DFT results

Compound, Space group, Theory, Vibrational Helmholtz free energy at 50 K [meV/atom], Vibrational Helmholtz free energy at 100 K [meV/atom], Vibrational Helmholtz free energy at 200 K [meV/atom], Vibrational Helmholtz free energy at 298 K [meV/atom], Vibrational Helmholtz free energy at 600 K [meV/atom], Vibrational Helmholtz free energy at 1000 K [meV/atom]
triclinic Sc2VO5 (scandium vanadium oxide), P1, r2SCAN+U, 71, 71, 64, 50, -26, -183
monoclinic Bi2CoMnO6 (bismuth cobalt manganese oxide), C2/c, r2SCAN+U, 57, 55, 43, 24, -74, -260
monoclinic SrNi(CN)4·5H2O, C2/m, r2SCAN+rVV10, 176, 174, 164, 149, 74, -69
monoclinic Ca2BiAlO6 (calcium bismuth aluminum oxide), P2_1/c, r²SCAN, 64, 63, 54, 39, -46, -215